DFT results

With DFT-r2SCAN, we obtain for Pd₁₂O₆BrCl₁₁ in No. 4 a modulus of rigidity of 13 GPa and a Young modulus of 36 GPa. Calculations on La₂TeI₂ in No. 166 with r²SCAN+rVV10, from the Fermi surface yield an average plasma frequency ωp of 2.68 eV. Calculations on Y₄Se₃S in No. 65 with anisotropic Eliashberg theory in r²SCAN yield a r2SCAN superconducting critical temperature from the anisotropic Eliashberg equations with any spin–orbit coupling (SOC) correction applied of 1.2 K. Calculations on Mg₆GeAsN₂ in No. 225 with DFT-r2SCAN yield a width of the photon-energy range with indefinite permittivity of 0.00 eV, a C* of 12, a CIE 1976 lightness (L*) of 55, an a* (redness/greenness) of 0.00, a b* component in CIE L*a*b* color space of -12 and a smallest principal plasma frequency ħω_p of 2.70 eV. With DFT-r2SCAN, we obtain for Sc₂CuN (scandium copper nitride) in No. 129 a formation energy per atom of -1.2 eV atom⁻¹. With DFT-HSE06, we obtain for GeSb₄SiO₇(BO₃)₂ in No. 1 a computed bandgap energy of 5.1 eV. With DFT-HSE06, we obtain for MgSc₂O₄ (magnesium scandium oxide) in No. 227 a V/N of 12 Å^3/atom. Calculations on Sc₂SeS in No. 160 with r²SCAN's bands fitted to HSE06's (with spin-orbit coupling) yield a bandgap of the input band structure (HSE06 with spin-orbit coupling, negative if the bands overlap) of -0.33 eV.